DFT results

r²SCAN+rVV10 gives the reaction Hf* + THF(g) → Hf(THF)* at a top Hf atom (originally bonded to 4 O and 3 Cl) on chlorinated monoclinic HfO2(-111), with 9.2 Cl per nm² (1.31 nm² cell) (remark: not checked against measurements; includes the strain of a crowded layer; may include a rearrangement of the surface) a reaction energy of the ligand uptake step of -1.41 eV. r²SCAN+rVV10 predicts that the reaction AlCl3* + TMEDA(g) → AlCl3(TMEDA)* (TMEDA = tetramethylethylenediamine) at a top Al atom (originally bonded to 3 O) on Al<sub>2</sub>O<sub>3</sub>(0001) (α phase, bare surface) (1.37 nm² cell) (remark: not checked against measurements; a state may be metastable) has a reaction energy of the ligand uptake step of 1.34 eV. RPBE//r²SCAN+rVV10 predicts that the reaction Al* + F* + SiCl4(g) → AlCl* + SiFCl3(g) at a top Al atom (originally bonded to 5 F) on 5-fold site of α-AlF<sub>3</sub>(01-12) (1.92 nm² cell) (remark: not checked against measurements; a state may be metastable) has a reaction energy of the ligand uptake step of 0.69 eV.